First-principles data

Ag2PdAl [P3m1], at 2.5 GPa by LDA (VWN) -> DOS near EF (about ±0.2 eV) 0.323 states/eV per atom
K2RhF6 [P-3m1] by AM05 -> DOS near EF (about ±0.2 eV) 0.792 states/eV per atom, spin polarization near the Fermi level -95.92 %, maximum local spin moment 0.656 μ_B
TaVSe5 [I4mm], at 3 GPa by DFT-PBE -> DOS near EF (about ±0.2 eV) 0.641 states/eV per atom, maximum local spin moment 0.003 μ_B
Ag3Cu3Sn2 [Pm], -1.5% uniaxial strain along [010] by DFT (LDA) -> DOS near EF (about ±0.2 eV) 0.276 states/eV per atom, energy relative to the unstrained structure 1.123 meV per atom, axial stress under uniaxial loading (tensile positive) -1.109 GPa